Calculated properties

According to transition-state theory on ωB97M-V//r2SCAN+rVV10, tricarbonyl(trimethylenemethane)ruthenium adsorbed on a full inhibitor layer of aniline (bound by aniline → C6H6N* + H*; 1.7 per nm²) on bare amorphous HfO2 (1.19 nm² cell) (remark: not checked against measurements; one patch of a glass that a learned potential made; with estimated vibrations) has a Arrhenius activation energy of molecular desorption (250 °C) of 0.72 eV, a log10 of the rate constant of molecular desorption in s⁻¹ (150 °C) of 8.9, a log10 of the rate constant of molecular desorption in s⁻¹ (250 °C) of 10.6 and a log10 of the rate constant of molecular desorption in s⁻¹ (350 °C) of 11.7.